According to PBEsol, the gallium aluminum antimonide GaAl<sub>6</sub>Sb<sub>7</sub> (No. 119) (ε<sub>biax</sub> = +0.5% in the (001) plane) has a calculated band gap of 0.84 eV.
According to RPBE, the zinc titanium tungsten oxide ZnTiWO<sub>6</sub> (No. 8) has a volume of 12.6 Å³/atom.
According to MACE-MPA-0 (machine-learned potential), the strontium bismuth iron oxide Sr<sub>2</sub>BiFeO<sub>6</sub> (No. 225) (remark: not the ground state) has a longitudinal speed of sound in a polycrystal of 6.087 km/s, a transverse speed of sound in a polycrystal of 3.279 km/s and an elastic Debye temperature of 453.7 K.
According to r²SCAN, BTaC<sub>2</sub> (No. 156) has a density of 8.597 g/cm³, a mean distance to the nearest neighbour of 1.859 Å, a lattice constant a of 3.061 Å, a lattice constant c of 10.27 Å and a mean distance from the Ta site to its 4 nearest neighbours of 2.036 Å.
According to PBE, HfSi2O6 (C222) (+1.2% shear strain between [100] and [001]) has a mean electron effective mass of 0.59 m_e.
At the PBEsol level, the silver copper palladium antimonide AgCuPdSb (No. 216) shows a density of states within about 0.2 eV of the Fermi level of 0.282 states/eV per atom and a mean Fermi velocity of 8.449 10⁵ m/s.
At the PBEsol level, the gallium aluminum arsenide GaAl<sub>3</sub>As<sub>4</sub> (No. 38) shows a calculated band gap of 1.07 eV. As measured, Ga0.25Al0.75As (alloy, F-43m) has a band gap of 2.0 eV (300 K, indirect, Schottky barrier photoresponse).
According to r²SCAN, BaCdOS (No. 63) has a mean electron effective mass of 0.26 m_e.